DFT results

According to r²SCAN+rVV10, PtCoO2(01-12) on a BeS(110) substrate has a shortest distance across of 1.59 Å and an interface dipole of 0.03 eV.
According to r²SCAN+rVV10, P-3m1 Sb2Te(0001) on I-42d AgAlTe2(101) has a shortest distance across of 2.77 Å and an interface dipole of -0.21 eV.
At the dielectric-dependent PBE0 level, amorphous Nb0.6Ge0.4O2.3 on Si (remark: a learned potential made the glass; this method failed its lab check) shows a calculated insulator gap of 6.184 eV.
At the r²SCAN+rVV10 level, NiTe2(0001) on a MoSe2(0001) substrate shows a shortest distance across of 3.57 Å and an interface dipole of 0.02 eV.
According to r²SCAN+rVV10, Co(0001)/BeO(11−20) has a spacing of 2.16 Å.
At the r²SCAN+rVV10 with HSE06 band edges level, the CoSn2(110)/BaSi2O5(100) contact (remark: this method failed a lab check: a barrier's change between two metals on one substrate) shows an electron barrier of 2.47 eV and a hole barrier of 4.21 eV.
According to r²SCAN with HSE06 band edges, the BeTe(001)–Er3Si5 interface (remark: this method failed a lab check: a barrier's change between two contacts on one III–V crystal; this method failed a lab check: a barrier's change between two nitrides or other such compounds on Si or Ge; 4f levels left out) has an electron barrier of 2.00 eV and a hole barrier of 0.41 eV.
At the r²SCAN+rVV10 with HSE06 band edges level, ML SnSe/Cu(100) (remark: this method failed a lab check: a barrier's change between two contacts, against spectra) shows an electron barrier of 0.561 eV and a hole barrier of 0.984 eV.
At the r²SCAN+rVV10 level, monolayer MoSSe (S side down) on VS2 shows a unrelaxed work of separation of 0.343 J/m², a spacing of 3.132 Å, a work function of the contact of 5.686 eV and a change of vacuum level on adding the sheet of -0.881 eV.
At the r2SCAN meta-GGA level, the a-Hf0.8Si0.2O2/GaAs interface (remark: a learned potential made the glass; this method failed its lab check) shows an insulator density of 7.285 g/cm³ and an insulator's optical permittivity of 3.510.
According to r²SCAN+rVV10, Ti2AlC(0001) on a BaCu2Se2(100) substrate (remark: this method failed a lab check: work of separation) has a work of separation of 3.34 J/m².
At the r²SCAN+rVV10 with HSE06 band edges level, P3121 BeF2(10-10) on F-43m BeSe(110) shows a valence offset (film less substrate) of -5.91 eV and a conduction offset (film less substrate) of 1.82 eV.
According to HSE06 with spin–orbit coupling, the Ge/Cd0.25Mg0.75S heterojunction on a (110) Ge substrate has a hole barrier from the first layer into the second of 2.880 eV, a calculated first layer's gap of 0.716 eV and a calculated second layer's gap of 3.708 eV.
According to r²SCAN with HSE06 band edges, the InGaP2(110)–Co interface (remark: this method failed a lab check: a barrier's change between two contacts on one III–V crystal; this method failed a lab check: a barrier's change between two nitrides or other such compounds on Si or Ge) has an electron barrier of 0.92 eV and a hole barrier of 0.82 eV.
According to r²SCAN+rVV10 with HSE06 band edges, the ZrSi(001)/Si2N2O(110) contact (remark: this method failed a lab check: a barrier's change between two metals on one substrate) has an electron barrier of 3.47 eV and a hole barrier of 3.18 eV.
According to r2SCAN meta-GGA, S in place of N at the interface of In0.25Ga0.75N on GaN(0001) (2.85×10¹⁴ per cm²) has an energy relative to the main interface site (in place of N, in the interior of GaN) of 0.49 eV, an energy relative to the main interface site (in place of N, in the sixth atomic layer of GaN) of 0.44 eV, an energy relative to the main interface site (in place of N, in the fourth atomic layer of GaN) of 0.38 eV, an energy relative to the main interface site (in place of N, in the second atomic layer of GaN) of 0.25 eV, an energy relative to the main interface site (in place of N, in the first atomic layer of In0.25Ga0.75N) of 0.00 eV and an energy relative to the main interface site (in place of N, in the interior of In0.25Ga0.75N) of 0.14 eV.
According to HSE06 with spin–orbit coupling, the Ge/AlP0.6875Sb0.3125 heterojunction on a (110) Ge substrate (remark: this method failed a lab check: barrier for electrons) has an electron barrier from the first layer into the second of -0.182 eV.
At the r²SCAN+rVV10 with HSE06 band edges level, C2/m Ga4GeO8(001) on Imma Zn2SnO4(001) [spinel (100)] shows a valence offset (film less substrate) of -0.46 eV and a conduction offset (film less substrate) of 0.97 eV.
According to r²SCAN+rVV10 with HSE06 band edges, the CdGeAs2(101)/ZrSiO4(100) interface has a valence offset (film less substrate) of 4.23 eV and a conduction offset (film less substrate) of -1.80 eV.
According to r²SCAN+rVV10, Nb(110)/tetragonal zirconia-type HfO2(101) (remark: this method failed a lab check: a work of adhesion's change between two substrates) has a work of separation of 2.03 J/m², a work of adhesion (at most twice the metal's surface energy) of 2.03 J/m² and a contact angle of 100 degrees.
According to r²SCAN+rVV10, Ag2ZnSnS4(001) on a K2O(111) substrate has a work of separation of 0.82 J/m², a shortest distance across of 2.01 Å and an interface dipole of 2.24 eV.
According to r²SCAN+rVV10, PtAl(100) on an InPO4(011) substrate has a shortest distance across of 1.79 Å and an interface dipole of -1.33 eV.
At the r²SCAN+rVV10 with HSE06 band edges level, the TiH2(112)/Si2CN4(100) contact (remark: this method failed a lab check: a barrier's change between two metals on one substrate) shows an electron barrier of 2.78 eV and a hole barrier of 2.99 eV.
At the HSE06 hybrid DFT level, the CuBr(110)/ZnSiAs2(110) interface (remark: this method missed its lab check) shows a valence offset (film less substrate) of -0.33 eV and a conduction offset (film less substrate) of 0.15 eV.